The zirconium-vacancy pair (Zr$_{Al}$–V$_{N}$) in Al1 N1 (charge 0, spin 1, about Cs symmetry, nucleus: Al with 4 N at 1.88 to 1.90 Å, 3.31 Å from the atom with the most spin, mean of 2 alike) was studied in r²SCAN on HSE06 geometries (remark: the isotropic part lacks core polarization), where its a$_{iso}$(²⁷Al) equals 4.90 MHz and its axial part b of the aluminum-27 hyperfine interaction (A∥ = A$_{iso}$ + 2b) equals 0.59 MHz.